{"compound": "zircon-type hafnium silicate", "system": "substitutional La on the Hf site, spin magnetic moments of 1 and 0 μB in charge states 0 and -1, respectively", "method": "DD-r2SCAN", "remark": "the carrier changes its orbital on the way; such barriers missed their lab check, and real ones can be far lower", "nonradiative hole capture barrier in the Marcus approximation, charge state -1 before capture [eV]": 0.00}
{"compound": "zinc-blende SiGe", "system": "H-vacancy pair (Hᵢ–v(Ge)), ordered compound, not a random alloy, M_tot(q = -1) = 0 μB, M_tot(q = -2) = 1 μB", "method": "HISS", "remark": "the same atoms are lower as another defect; the spin is unsure; a lower electronic state was found; other motions may carry the capture; such barriers missed their lab check, and real ones can be far lower", "nonradiative hole capture barrier in the Marcus approximation, charge state -2 before capture [eV]": 0.87}
{"compound": "wurtzite aluminum nitride", "system": "substitutional C on the Al site, spin magnetic moments of 1 and 0 μB in charge states +2 and +1, respectively", "method": "DD-r2SCAN", "remark": "other motions may carry the capture; one vibration describes it poorly; from an extrapolated curve; such barriers missed their lab check, and real ones can be far lower", "Marcus electron-capture barrier, q = +2 [eV]": 1.69}
{"compound": "wurtzite gallium nitride", "system": "vacancy-O pair (v(Ga)–O(N)), spin magnetic moments of 2 and 1 μB in charge states 0 and -1, respectively", "method": "DD-r2SCAN", "remark": "the spin is unsure; the carrier changes its orbital on the way; such barriers missed their lab check, and real ones can be far lower", "Marcus electron-capture barrier, q = 0 [eV]": 0.76, "nonradiative hole capture barrier in the Marcus approximation, charge state -1 before capture [eV]": 0.52}